First-principles data

With rVV10, we obtain for a neutral missing chromium atom (8-fold site) in Cr3Al4 (space group I4/mmm, No. 139) (35-site supercell) a density of states within about 0.4 eV of the Fermi level of 0.653 states/eV per atom, a spin polarisation near the Fermi level of -0.64 %, a net spin moment of the cell of 7.475 μB and a largest spin moment on one atom of 1.822 μB.

With LDA, we obtain for IrO2(100) (space group P4_2/mnm, No. 136) (9.0 Å thick film) (remark: doubtful: the cells may differ in a second way, such as a distortion that only some of them made, so their differences needn't come from the stated change) a work function of 6.63 eV.

With TASK, we obtain for rock-salt ZnSe a density of states within about 0.4 eV of the Fermi level of 0.196 states/eV per atom.

With r2SCAN, we obtain for a neutral missing chlorine atom (site 2 of 3) in WCl4 (space group C2/m, No. 12) (40-site supercell) a computed widest gap near the Fermi level of 0.290 eV and a computed gap between filled and empty levels of 0.072 eV.

With mBEEF, we obtain for AgAl5 (space group P-3m1, No. 164) a density of states within about 0.2 eV of the Fermi level of 0.374 states/eV per atom.

Calculations on RhAl6Ge2(10-10) (space group P-62m, No. 189) (17.5 Å thick film) with PBEsol yield a work function of 3.97 eV.

Calculations on CaF2 (space group Pnma, No. 62) with DD-r2SCANH yield a computed widest gap near the Fermi level of 13.11 eV and a computed gap between filled and empty levels of 13.11 eV. Experimentally, CaF2 (Fm-3m) has a band gap of 12.0 eV (298 K).

With PBEsol, we obtain for Mg substituting for Cr in rock-salt CrN (space group Fm-3m) (1 in 16) (remark: not the ground state) a lattice constant a of 4.063 Å and a mean distance from the doped site to its 6 nearest neighbours of 2.082 Å.

With PBEsol, we obtain for Sr2Ga3 (space group Cmcm, No. 63) a volume of 27.1 Å³ per atom.

With r2SCAN, we obtain for ordered W0.625Mo0.375(10-10) (space group R32, No. 155) (10.2 Å thick film) a mean distance to the nearest neighbour of 2.573 Å, a distance between the film's outermost nuclei of 8.841 Å and a shortest distance between two atoms of 2.485 Å.

With r2SCAN, we obtain for nickel-site platinum (next to 1 Ge, 3 Ni, 6 Ru and 4 Si) in Ru2Ni5Ge2Si2 (space group P3m1, No. 156) (1 in every 15 substituted) a density of states within about 0.4 eV of the Fermi level of 0.567 states/eV per atom.

Calculations on calcium-site scandium (site 1 of 2) in Ca2ZnTeO6 (space group R3, No. 146) (1 in every 6 substituted) with PBEsol yield a substitution energy of -0.46 eV.

Calculations on a neutral missing nitrogen atom (site 5 of 7) in InGa7N7As (space group Pm, No. 6) (32-site supercell) with r2SCAN yield a mean outward shift of the defect site's first shell of neighbours of -0.092 Å and a largest shift of a host atom of 0.274 Å.

Calculations on a two-dimensional crystal of HfZrVS6 (space group Cm, No. 8) (number of layers: 1) with rVV10 yield a cleavage energy of 0.40 J/m².

Calculations on PuOBr (space group P4/nmm, No. 129) with r2SCAN yield a largest spin moment on one atom of 4.982 μB.

With rMS-RPBEl, we obtain for MgCd2Se2Te(11-20) (space group P3m1, No. 156) (6.6 Å thick film) an electron affinity of 3.44 eV.

Calculations on TaMoSe4 (space group Pmma, No. 51) with rVV10 (remark: without LO-TO splitting) yield a highest zone-center phonon of 293 cm⁻¹.

Calculations on YZr2Ga(110) (space group Cmcm, No. 63) (4.2 Å thick film) with r2SCAN (remark: doubtful) yield a density of states within about 0.2 eV of the Fermi level of 1.318 states/eV per atom.

Calculations on the (100) surface of CrIr (space group Pmma) (8.3 Å film) with HSE06 yield a computed band gap of 0.00 eV.

Calculations on the (11-20) surface of LuSF (space group R-3m) (7.8 Å film) with PET-OMat-S (machine-learned potential) yield a surface energy of 0.66 J/m².

With rSCAN, we obtain for WO3 (space group P63/mcm) (remark: doubtful: it includes the strain energy of another functional's geometry) a formation energy of -2.28 eV per atom. In the lab, WO3 (P21/c) shows a formation enthalpy of -843.5 kJ/mol.

With SCAN+rVV10, we obtain for a neutral missing aluminum atom (2-fold site) in RhAl5 (space group I4/mcm, No. 140) (Al-rich environment, 48 atoms per supercell) (remark: doubtful: it includes the strain energy of another functional's geometry) a formation energy of 1.86 eV.

With r2SCAN+SOC, we obtain for the (010) surface of Pt7Cu4 (space group P-1) (4.6 Å film) (remark: doubtful: it includes the strain energy of another functional's geometry) a surface energy of 2.03 J/m².

Calculations on iridium-site platinum (9-fold site) in Ir5Sn7 (space group I4mm, No. 107) (1 in every 15 substituted) with SCAN+rVV10 (remark: doubtful: it includes the strain energy of another functional's geometry) yield a substitution energy of -0.49 eV.